{"formula": "As substituting for Si at the coherent interface of C54 TiSi2(001) with O-terminated α-quartz SiO2(0001)", "case": "substituting on the most compressed Si site, one solute atom per 0.59 nm², matched at 1:1 surface cells, rotated by 0.1°, SiO2 strained by -2.9% and -3.4%, with a the shortest axis and c the longest", "xc": "r2SCAN", "remark": "not checked against measurements; an idealized interface, with no sites tried inside the SiO2; the solute relaxes over 1 Å off that site", "E_seg vs. substitutional solute in bulk TiSi2 (E_seg < 0: segregation favored) [eV]": 0.66}
{"formula": "interstitial O in amorphous In-Ga-Zn-O with an In:Ga:Zn atomic ratio of 3:2:1", "case": "at a site where it rests at charge 0 as a peroxide ion, with O bonded to Ga at 1.97 Å, Ga at 2.02 Å, Zn at 2.15 Å, and O bonded to In at 2.18 Å, Zn at 2.24 Å, Fermi level at the conduction band minimum, against ½O2", "xc": "DD-PBE0", "remark": "a learned potential made the glass; not checked against measurements, and a related check on crystals missed; a single hole may be bound too weakly; one site in one model", "ΔEf (charge -1) [eV]": 0.45}
{"formula": "clean Ir(111)", "case": "Cl atom (in Cl3Ge; bonded to Ge, and to Ir of the surface; one of 2 alike) of reacted GeCl4 (split into Cl3Ge (on Ir) and Cl (on Ir)), areal coverage of 0.98 per square nanometer", "xc": "r2SCAN on r2SCAN+rVV10 geometries", "remark": "other products may be lower", "ground-state Bader charge of Cl [e]": -0.47, "q_Bader(Cl) with the core hole (hole charge included) [e]": 0.02, "number of electrons gained by the adsorbate on core-hole formation from Bader analysis, which overestimates the charge transfer": 0.65}
{"formula": "metal–ferroelectric–metal stack (P4mm BaTiO3 (001) film, CoAl (001) electrodes with Co termination, short-circuited)", "case": "16 cation planes thick, ending in TiO2 below and BaO above, CsCl-type CoAl strained to fit the film, abrupt single-domain model, at the bottom electrode", "xc": "PBEsol on r2SCAN+rVV10 geometries", "remark": "the same calculation in r2SCAN+rVV10 missed its lab check; carriers spilled into the film in r2SCAN+rVV10, so barriers and fields reflect a pinned band edge, not the interface; sensitive to spin; includes any change in the interface's bonding", "change in electron Schottky barrier height on polarization reversal (P away from minus toward the electrode) [eV]": 0.55}
{"formula": "sinoite (Si2N2O)", "case": "phosphorus at the silicon position, charge 0, spin 1/2, about C1 symmetry, nucleus: O with 1 Si at 1.65 Å and 1 P at 1.69 Å, 1.69 Å from the atom with the most spin", "xc": "HSE06", "remark": "this charge is never the stable one", "smallest-magnitude principal value of the ¹⁷O hyperfine tensor [MHz]": -102, "intermediate-magnitude principal value of the ¹⁷O hyperfine tensor [MHz]": -105, "oxygen-17 hyperfine interaction tensor eigenvalue farthest from zero [MHz]": -184, "core-polarization contribution to the ¹⁷O isotropic hyperfine coupling constant [MHz]": 19.9}
{"formula": "amorphous InGaZnO4 with a low mass density of 5.24 g cm⁻³", "case": "Zn atom (bonded to 4 O; 3.55 Å from the defect) at an O vacancy holding two H (charge 0; as two H on metals; the missing O was bonded to 2 Ga and 1 Zn; nearest metals Zn at 1.7 Å, Ga at 2.0 Å, Ga at 2.7 Å, Zn at 2.8 Å and Zn at 3.5 Å)", "xc": "HSE06 on r2SCAN geometries", "remark": "such values missed their lab check; a learned potential made the glass; includes a lasting rearrangement of the glass", "zinc-67 quadrupolar coupling C_Q [MHz]": -16.8}
{"formula": "Ru(0001), with a full layer of H in fcc hollows", "case": "C atom (in C6H16N, which has no bond to the surface; bonded to 3 H and C; one of 3 alike) of reacted NEt3 (turned into C6H16N (with H from the slab, with no bond to the surface)), coverage 0.99 per nm²", "xc": "r2SCAN on r2SCAN+rVV10 geometries", "remark": "other products may be lower; the hole is probably overscreened in this small cell; a charge-transfer final state, so the main line may lie higher", "q_Bader(C) with the core hole (hole charge included) [e]": -1.16, "number of electrons gained by the adsorbate on core-hole formation from Bader analysis, which overestimates the charge transfer": 0.47}
{"formula": "O vacancy near the interface of HfO2/SiO2 on the (001) surface of Si", "case": "bottom Si(001)/a-SiO2 interface #4, 1.3 Å into the a-SiO2, site bonded to 2 Si", "xc": "HISS", "remark": "one site in one model; one charge is only metastable; the same calculation in HSE06 missed its lab check", "thermodynamic transition level ε(+2/0) relative to the Si valence band maximum [eV]": -0.25, "thermodynamic transition level ε(+1/0) relative to the Si valence band maximum [eV]": -0.76}
{"formula": "Nb", "sg": "Im-3m, no. 229", "case": "substitutional cobalt", "xc": "RPBE on r2SCAN geometries", "Co site moment, m(Co) [μB]": 0.47}
{"formula": "clean Mo(110)", "case": "ordered monolayer of the phosphonic acid C12H27O3P (R-PO(OH)2 → RPO3H* + ½ H2, R = dodecyl), coverage 4.09 molecules nm⁻², 2 per surface cell", "xc": "optB88-vdW on rev-vdW-DF2 geometries", "remark": "not checked against measurements", "grafting energy per molecule from the vapour onto the ungrafted surface (favourable when negative) [eV]": -4.14}
{"formula": "diamond cubic Si", "sg": "Fd-3m", "case": "Ag on Si's site next to interstitial H, net spin 1 μB at charge +1 and 2 μB at charge 0", "xc": "DD-r2SCAN", "remark": "the spin is unsure; from an extrapolated curve; such barriers missed their lab check, and real ones can be far lower", "classical hole capture barrier at charge 0 from the configuration coordinate diagram [eV]": 0.02}
{"formula": "amorphous GaF3", "case": "reaction Ga(acac)2* + F* + Hacac(g) → Ga(acac)3* + HF(g) at a top Ga atom (originally bonded to 5 F), 1.39 nm² cell", "xc": "HSE06-D3(BJ)//r2SCAN+rVV10", "remark": "not checked against measurements; a state may be metastable; crowded by its periodic images; one site of one small amorphous model", "ΔE of ligand uptake [eV]": 0.15}